Simulation summary

a-SiO₂ slab with 4.1 surface OH per nm², MoO2Cl2 adsorbed on a full inhibitor layer of dichlorodimethylsilane (bound by SiMe2Cl2 + H* → SiC2H6Cl* + HCl; 2.8 per nm²), less one molecule per cell,, 1.45 nm² cell | HSE06-D3(BJ)//r2SCAN+rVV10 (remark: not checked against measurements; one patch of a glass that a learned potential made; the slab has a lower form) | ΔE_ads for the molecularly adsorbed state (negative = stable): -0.81 eV
a-Ta₂O₅ slab with 4.7 surface OH per nm², bis(ethylcyclopentadienyl)ruthenium adsorbed on a full inhibitor layer of acetic acid (bound by AcOH + OH* → C2H3O2* + H2O; 3.9 per nm²), 1.27 nm² cell | optB88-vdW//r2SCAN+rVV10 (remark: not checked against measurements; one patch of a glass that a learned potential made; the slab has a lower form) | ΔE_ads for the molecularly adsorbed state (negative = stable): -1.09 eV